Simulation summary

Formula; Space group; Case; Method; Remark; Result; measured
strontium iridium silicide Sr₂Ir₂Si; C2/c, monoclinic; -; DFT (r2SCAN); metallic, and in good metals electrons carry most of the heat; "bulk over shear modulus 2.59; longitudinal sound speed 3.98 km/s; transverse sound speed 2.01 km/s; mean sound speed 2.25 km/s; Debye temperature 239 K; minimum lattice thermal conductivity 0.56 W/(m K)"; -
SrPt₄Ga₂Al intermetallic; R3̄m, rhombohedral; -; DFT (r2SCAN); -; "shear modulus 41.1 GPa; Young's modulus 110 GPa; Poisson ratio 0.33; density 11.8 g/cm³; hydrostatic bulk modulus 101 GPa; universal anisotropy index 0.33"; -
SnHPO₃; Cc, monoclinic; -; r2SCAN+rVV10; -; electron effective mass 1.90 m_e; -
Na2Ti9O19; C2/m; -; r2SCAN shifted to the HSE06 gap; -; "onset of direct absorption at 1 per μm 4.30 eV; theoretical onset above band gap 0.46 eV; onset of direct absorption at 10 per μm 4.54 eV; direct absorption at 589 nm 0.00 per μm; efficiency of an ideal solar cell 0.5 μm thick by direct absorption 0.0 %"; -
cesium cadmium indium arsenide CsCdInAs₂; C2/m, monoclinic; -; r2SCAN+rVV10; -; "hole mass (along b) 0.24 m_e; hole mass (at 3° from a) 3.2 m_e; hole mass (at 3° from the normal to the ab plane) 8.1 m_e"; -
yttrium scandium boride YSc₂B₆; P6/mmm, hexagonal; -; DFT (r2SCAN); -; "nearest neighbours (B–B) 1.78 Å; nearest neighbours (Sc–B) 2.59 Å; nearest neighbours (Y–B) 2.62 Å"; -
Nd(SO₄)(OH); P2₁/c, monoclinic; -; r2SCAN shifted to the HSE06 gap; 4f levels left out; "onset of direct absorption at 1 per μm 7.66 eV; theoretical onset above band gap 0.28 eV; onset of direct absorption at 10 per μm 7.85 eV; direct absorption at 589 nm 0.00 per μm; efficiency of an ideal solar cell 0.5 μm thick by direct absorption 0.0 %"; -
ScAgAl2; P4/mmm; -; DFT (r2SCAN); -; "colour CIELAB (L*) 78; colour CIELAB (a*) 0.00; colour CIELAB (b*) -1; colour CIELAB (C*) 1"; -
LiSn₂IBr₄; C2/m, monoclinic; -; r2SCAN+rVV10; -; "hole mass (at 22° from the normal to the ab plane) 1.1 m_e; hole mass (along b) 1.2 m_e; hole mass (at 4° from [10−1]) 2.4 m_e"; -
hexagonal BaF₂; -; -; DFT (r2SCAN); elastically unstable; density 5.77 g/cm³; BaF2 (Fm-3m): density = 4.89 g/cm³ (undoped)
IrZn₆ intermetallic; Cmmm, orthorhombic; -; DFT (r2SCAN); -; "interband ε2 (3 eV) 16; interband ε2 (5 eV) 9.3"; -
LaMg₂Bi₂ intermetallic; P3̄m1, trigonal; -; r2SCAN+rVV10; metallic, and in good metals electrons carry most of the heat; "bulk over shear modulus 2.24; longitudinal sound speed 3.39 km/s; transverse sound speed 1.79 km/s; mean sound speed 2.00 km/s; Debye temperature 191 K; minimum lattice thermal conductivity 0.40 W/(m K)"; -
Ba₂Zn₃Sn intermetallic; Fmmm, orthorhombic; -; DFT (r2SCAN); -; "shear modulus 19.8 GPa; Young's modulus 50.0 GPa; Poisson ratio 0.26; density 5.40 g/cm³; hydrostatic bulk modulus 34.8 GPa; universal anisotropy index 0.32"; -
Ba₂IrZn₂ intermetallic; C2/m, monoclinic; -; DFT (r2SCAN); -; "mean Bader charge (Ba) 1.16 e; mean Bader charge (Ir) -1.50 e; mean Bader charge (Zn) -0.41 e"; -
Nb4AuInC2; P-6m2; -; DFT (r2SCAN); -; "absorption of a small sphere in water (400 to 700 nm) 12 μm²/μm³; absorption of a small sphere in water (700 to 1350 nm) 4.3 μm²/μm³"; -
Ni₄GeSb; Cmcm, orthorhombic; -; DFT (r2SCAN); -; "quadrupole coupling size (Sb) 68.3 MHz; highest NQR line (Sb) 20.5 MHz"; -
copper tantalum oxide Cu₂Ta₄O₁₁; C2/c, monoclinic; -; r2SCAN + spin-orbit coupling; -; "valence spin splitting 0.00 meV; valence spin splitting coefficient α 0.00 eV Å; conduction spin splitting 0.00 meV; conduction spin splitting coefficient α 0.00 eV Å"; -
calcium scandium antimonide CaScSb; I4/mmm, tetragonal; -; r2SCAN+rVV10; -; "plasma frequency 2.41 eV; rms Fermi velocity 3.57 ×10⁵ m/s; resistivity times mean free path 32.9 ×10⁻¹⁶ Ω m²; lowest plasma frequency 1.18 eV; highest plasma frequency 2.83 eV; resistivity times mean free path along best axis 24.6 ×10⁻¹⁶ Ω m²"; -
barium tin iodide BaSnI₄; C2/m, monoclinic; 119Sn Mössbauer effect; r2SCAN+rVV10; -; "isomer shift against CaSnO3 or SnO2 (Sn) 4.05 mm/s; quadrupole splitting (Sn) 0.20 mm/s; field gradient Vzz (Sn) -2.16 ×10²¹ V/m²; field gradient's asymmetry (Sn) 0.85"; -
Tl₂BaP₄O₁₂; I4̄, tetragonal; -; DFT (r2SCAN); -; "field gradient Vzz (Tl) -6.76 ×10²¹ V/m²; field gradient's asymmetry (Tl) 0.33; field gradient Vzz (Ba) -3.96 ×10²¹ V/m²; field gradient's asymmetry (Ba) 0.00; quadrupole coupling size (Ba) 22.6 MHz; highest NQR line (Ba) 11.3 MHz"; -
manganese iron nitride MnFeN₂; R3m, rhombohedral; -; DFT (r2SCAN); -; "log moment slope with log volume 1.00; hydrostatic bulk modulus 157 GPa"; -
dysprosium manganese oxide DyMnO₃; Pnma, orthorhombic; -; r2SCAN+U; -; "mean Bader basin volume (Dy) 12.9 Å³; mean Bader basin volume (Mn) 7.7 Å³; mean Bader basin volume (O) 12.0 Å³"; -
ScMo₂Al intermetallic; F4̄3m, cubic; -; DFT (r2SCAN); -; "colour CIELAB (L*) 75; colour CIELAB (a*) 7; colour CIELAB (b*) -2; colour CIELAB (C*) 7"; -
BaAgZnSn₂ intermetallic; I4̄m2, tetragonal; -; DFT (r2SCAN); -; "states at the Fermi level per eV per atom of its element (Ba 5d) 0.39; states at the Fermi level per eV per atom of its element (Ag 4d) 0.063; states at the Fermi level per eV per atom of its element (Zn 3d) 0.009; states at the Fermi level per eV per atom of its element (Sn 5s) 0.026; states at the Fermi level per eV per atom of its element (Sn 5p) 0.43"; -
Sc₅Zr₄Zn intermetallic; P4/mmm, tetragonal; -; DFT (r2SCAN); -; "field gradient Vzz (Zn) -2.25 ×10²¹ V/m²; field gradient's asymmetry (Zn) 0.00; quadrupole coupling size (Zn) 6.63 MHz; highest NQR line (Zn) 1.99 MHz"; -
barium gold tin antimonide Ba₂Au₆SnSb; C2/m, monoclinic; 119Sn Mössbauer effect; DFT (r2SCAN); -; "isomer shift against CaSnO3 or SnO2 (Sn) 1.84 mm/s; quadrupole splitting (Sn) 0.61 mm/s; field gradient Vzz (Sn) -6.64 ×10²¹ V/m²; field gradient's asymmetry (Sn) 0.82"; -
titanium palladium germanide Ti₆PdGe; Pm3̄, cubic; -; DFT (r2SCAN); -; formation energy -0.40 eV/atom; -
Cs₂TiSeS₂; Cmcm, orthorhombic; -; r2SCAN+rVV10; -; distance to the next valence band 0.00 eV; -
Ta5W4Mo; P4/mmm; -; DFT (r2SCAN); -; "reflectance (450 nm) 49 %; reflectance (550 nm) 48 %; reflectance (633 nm) 54 %; reflectance (650 nm) 56 %"; -
potassium zinc uranium nitride KZnUN₃; P2₁/m, monoclinic; -; DFT (r2SCAN); -; "electrons per atom (filled shells, U 5f) 2.6; band centre from the valence band top (filled shells, U 5f) -1.59 eV; electrons per atom (filled shells, N 2p) 4.0; band centre from the valence band top (filled shells, N 2p) -2.19 eV"; -
potassium bismuth plutonium sulfide K₃Bi₃PuS₈; R3̄m, rhombohedral; -; r2SCAN+rVV10; -; "electrons per atom (filled shells, K 3p) 6.0; band centre from the valence band top (filled shells, K 3p) -13.11 eV; electrons per atom (filled shells, Bi 6s) 2.0; band centre from the valence band top (filled shells, Bi 6s) -9.51 eV; electrons per atom (filled shells, Bi 6p) 2.1; electrons per atom (filled shells, Pu 6d) 2.4"; -
strontium platinum antimonide SrPtSb₂; Cmcm, orthorhombic; -; r2SCAN+rVV10; -; "interband ε2 (3 eV) 9.7; interband ε2 (5 eV) 7.6"; -